Simulation summary

With r2SCAN, we obtain for Si at the coincidence interface of Ru(0001) with β-Si3N4(0001) (one solute atom per 1.58 nm², matched at 25:3 surface cells, rotated by 30°, Si3N4 strained by 2.6% and 2.6%) (remark: not checked against measurements; an idealized interface, with no sites tried inside the Si3N4) an energy change on moving the solute from a substitutional site in bulk Ru to the most stable segregation site of -1.09 eV.
Calculations on P impurity at the (10-11) symmetric tilt boundary with [1-210] tilt axis in hexagonal close-packed Ru (substituting for Ru 1.9 Å from the boundary plane, one solute atom per 0.66 nm²) with r2SCAN (remark: this method missed its lab check) yield a ΔE_seg (bulk Ru substitutional reference, negative = exothermic segregation) of -0.14 eV.
With r2SCAN, we obtain for Co at the Ru(0001)/TiN(111) coincidence interface with N-terminated TiN (substituting for Ru 0.8 Å from the interface plane, one solute atom per 1.01 nm², matched at 16:13 surface cells, rotated by 13.9°, TiN strained by 0.3% and 0.3%) (remark: not checked against measurements; an idealized interface, with no sites tried inside the TiN) a ΔE_seg (bulk Ru substitutional reference, negative = exothermic segregation) of -0.58 eV.
With r2SCAN, we obtain for interfacial Ta at coincident Ru(0001)/low-quartz SiO2(0001) (O-terminated) (substituting on the most open Ru site, one solute atom per 0.82 nm², matched at 13:4 surface cells, rotated by 13.9°, SiO2 strained by -0.9% and -0.9%) (remark: not checked against measurements; an idealized interface, with no sites tried inside the SiO2; a lower, rearranged form isn't counted) a ΔE_seg (bulk Ru substitutional reference, negative = exothermic segregation) of -2.20 eV.